Calculated properties

Within r2SCAN+rVV10, a 2-atom Nb cluster on the hydroxylated α-Al2O3(0001) surface (bridging OH density 15.3 nm⁻²) (energetically preferred 3D or upright adsorption geometry) is found to have a shortest Nb-Nb internuclear distance in the cluster of 2.03 Å, a minimum distance to surface H atoms of 2.25 Å, a total Bader charge of the cluster of 0.12 e, a sum of the Hirshfeld spin moments of the cluster atoms of 1.9 μ_B and a metal–support adhesion energy of the whole cluster, with the free cluster held in its adsorbed shape (positive if bound) of 1.63 eV. Within DFT-HSE06, F at the O position paired with Sn at the Hf position in monoclinic HfO2 (P21/c, No. 14) (charge 0, spin 1/2, on the O site with 3 Hf at a mean 2.08 Å, about C1 symmetry, nucleus: Sn with 5 O at 2.05 to 2.32 Å and 1 F at 2.34 Å, part of the defect and with the most spin) (remark: this charge is never the stable one; the isotropic part lacks core polarization) is found to have an isotropic ¹¹⁹Sn hyperfine coupling constant A_iso of -25509 MHz and an anisotropic ¹¹⁹Sn hyperfine coupling constant b (A∥ = a + 2b) of -96.4 MHz. Within DD-PBE0 on HSE06 geometries, Al on Sn's site next to N on O's site in rutile SnO2 (P42/mnm) (charge -1, spin 1/2, about C2v symmetry, nucleus: Sn with 6 O at 2.04 to 2.07 Å, 4.78 Å from the atom with the most spin) (remark: the isotropic part lacks core polarization) is found to have an isotropic ¹¹⁹Sn hyperfine coupling constant A_iso of 31.3 MHz and an anisotropic ¹¹⁹Sn hyperfine coupling constant b (A∥ = a + 2b) of 0.79 MHz. A surface N atom (bonded to 3 Al, and to Si of the adsorbate; 0.2 Å above the adsorbate-free surface's top heavy atom) beside the adsorbed product of the step Si2Cl6 → SiCl3* + SiCl3* (SiCl3 = trichlorosilyl) on bare AlN(10-10) (coverage 1.08 per nm²) was studied in r2SCAN on r2SCAN+rVV10 geometries (remark: the product may have lower forms), where its ground-state Bader charge of N equals -2.35 e and its final-state partial charge on N from Bader analysis, including the charge of the core hole equals -1.76 e. Be at the Si position in quartz (SiO2) (P3221, No. 154) (charge -1, spin 1/2, about C1 symmetry, nucleus: O with 2 Si at 1.61 to 1.62 Å, 2.66 Å from the atom with the most spin) was studied in DD-PBE0 on HSE06 geometries, where its isotropic hyperfine parameter a for ¹⁷O equals -7.31 MHz, its ¹⁷O anisotropic HFCC A_aniso (A∥ = A_iso + 2A_aniso) equals -1.78 MHz, its ¹⁷O NQCC equals -5.68 MHz and its site spin magnetisation (Voronoi-cell integration) equals 0.009 electrons. Within harmonic transition-state theory on RPBE//rev-vdW-DF2, the reaction Ir(cyclo[C(CH2CH2)CHCHCHCH])* → Ir* + cyclo[C(CH2CH2)CHCHCHCH]* on Ir(100) (remark: an adsorbate's ring lies on the surface, and has nearly left its metal; the surface itself rearranges; the barrier may be far too high, as the path may not begin at the reactant's lowest pose; only an estimate, as no saddle converged) is found to have a log10 of the forward rate constant in s⁻¹ at 200 °C of 4.1, a log10 of the forward rate constant in s⁻¹ at 300 °C of 5.6 and a log10 of the forward rate constant in s⁻¹ at 400 °C of 6.6. chlorine incorporated in place of oxygen in a low-density amorphous InGaZnO4 network (mass density 4.75 g/cm³) (on a fourfold-coordinated O site with Zn (1.95, 2.00, 2.05 Å) and In (2.06 Å) neighbors in the pristine host) was studied in DD-PBE0 (remark: a learned potential made the glass; not checked against measurements; one site in one model; one of its charges may have a lower form; includes a lasting rearrangement of the glass), where its E_CBM - E(+/-) equals 0.32 eV. Interstitial Ti in rutile GeO2 (P42/mnm) (in the lowest form on its migration path) was studied in DD-r2SCAN (remark: not checked against measurements), where its V_rel (q = +2, E_F = VBM) equals 26.1 Å^3 and its Ω_rel for q = +2 with E_F at the conduction-band minimum equals 42.8 Å^3. An O atom (bonded to 1 In and 2 Ga; 3.58 Å from the defect) at interstitial H (charge +1; as a hydroxyl; nearest metals Ga at 2.4 Å, Ga at 2.5 Å, In at 2.6 Å, Ga at 2.9 Å and In at 3.3 Å) in amorphous In-Ga oxide (In:Ga = 1:2) was studied in DFT-r2SCAN (remark: such values missed their lab check; a learned potential made the glass; includes a lasting rearrangement of the glass), where its ¹⁷O C_Q equals 5.01 MHz and its η_Q equals 0.52. Within DFT-HSE06, Al at the Si position paired with a Si antisite on the Hf site in zircon-type HfSiO4 (ground-state configuration in each charge state) (remark: the pair may not be bound; the supercell may bias an open shell's anisotropy; not checked against measurements) is found to have an ε(-2/-3) − E_VBM at ΔV/V = -1.5% (hydrostatic) of 6.062 eV, an ε(-2/-3) − E_VBM at ΔV/V = +1.5% (hydrostatic) of 5.702 eV, an ε(-2/-3) − E_VBM at -2% biaxial (001) strain of 6.305 eV, an ε(-2/-3) − E_VBM at +2% biaxial (001) strain of 5.589 eV, a (-2/-3) charge transition level above the VBM at -1% strain under uniaxial stress along [100], most favorable defect orientation of 5.998 eV and a (-2/-3) charge transition level above the VBM at +1% strain under uniaxial stress along [100], most favorable defect orientation of 5.827 eV. An In atom (with a share of the trapped electrons; neighbours O at 2.15, 2.20, 2.25 and 2.29 Å; nearest metal In at 2.90 Å; 2.04 Å from the defect) at an O vacancy holding one H (charge -1; as H on metal; the missing O was bonded to 4 In; nearest metals In at 1.6 Å, In at 2.0 Å, In at 2.3 Å, In at 2.7 Å and In at 3.8 Å) in amorphous In-Ga-Zn oxide (In:Ga:Zn = 4:1:1) was studied in LAK on r2SCAN geometries (remark: such values missed their lab check, which had only other elements; a learned potential made the glass; it may ionize in a larger cell; metals trap two of the electrons, and in HSE06 such forms are almost never as stable as charge +1; the sign means little, as η is near 1), where its C_Q (e²qQ/h) of ¹¹⁵In equals 305 MHz and its η_Q equals 0.97. A C atom (bonded to 3 H and Si; one of 3 alike) of intact adsorbed SiMe3(OMe) on hydroxylated monoclinic ZrO2(-111), with 4.5 bridging OH per nm² (coverage 0.75 per nm²) was studied in PBEsol ΔSCF on r2SCAN+rVV10 geometries (remark: its lab check passed, but had no case like this; a bond of the surface opens), where its C 1s binding energy (referenced to the vacuum level of the adsorbate-free surface, calibrated to one measured line) equals 289.57 eV. Ru at the Ti position in tetragonal SrTiO3 (charge +1, spin 3/2, about C1 symmetry, nucleus: O with 1 Ru at 1.94 Å, 1 Ti at 2.01 Å and 2 Sr at 2.67 to 2.74 Å, 1.94 Å from the atom with the most spin) was studied in DFT-HSE06 (remark: some of the distortion may be the host's own), where its isotropic hyperfine parameter a for ¹⁷O equals -2.50 MHz, its ¹⁷O anisotropic HFCC A_aniso (A∥ = A_iso + 2A_aniso) equals 3.84 MHz, its ¹⁷O NQCC equals -4.25 MHz, its quadrupolar asymmetry parameter η_Q equals 0.02, its site spin magnetisation (Voronoi-cell integration) equals 0.128 electrons and its integrated s spin density inside the atomic PAW sphere equals 0.002 electrons. Within optB88-vdW//rev-vdW-DF2, Al(CH3CH(CH2)CH3)2Cl adsorbed on Al/Cu-terminated η2-CuAl(001) (axes b < c < a) (remark: the same calculation in rev-vdW-DF2 missed its lab check) is found to have an adsorption energy, with more negative values meaning stronger binding of -2.13 eV and a formation energy referenced to solid Al and gas-phase CH4, HCl and H2 of 1.64 eV. Al at the Zr position paired with Ti at the Hf position in HfZrO4 (Pc, No. 7) (ordered alloy, lowest-energy configuration for each charge state) was studied in DFT-HSE06 (remark: the supercell may bias an open shell's anisotropy; not checked against measurements), where its formation energy shift per percent of tensile biaxial (001) strain, q = -2, at E_F = E_V equals 20 meV/% and its ∂E_form/∂ε for [100] uniaxial loading with free lateral relaxation, tensile strain positive, charge -2, Fermi energy at the VBM equals -15 meV/%. a V_N–O complex near the Si3N4/polar GaN interface (Si3N4/GaN interface #1 (Ga-polar, (0001)), 1.5 Å on the amorphous Si3N4 side) was studied in DFT-HSE06 (remark: one site in one model; this method missed its lab check), where its isotropic hyperfine coupling constant A_iso of the 69Ga nucleus with the most spin density, charge state 0 equals 3090.7 MHz.